First-principles data

We ran HISS+SOC on a 2D sheet of UO2F2 [R-3m, No. 166] (2 layers) and found that its ionization potential is 11.03 eV.
We ran hybrid DFT (HSE06) on a (110) film of Al2SbBi (about 9 Å thick) and found that its ionization potential is 4.91 eV.
When a 2D sheet of VNICl3 [P-1, No. 2] (2 layers) is calculated with HSE06+D3, the ionization potential is 7.29 eV.
When a sheet of Sn3TeSe8 is calculated with vdW-DF2, the ionization potential is 6.22 eV.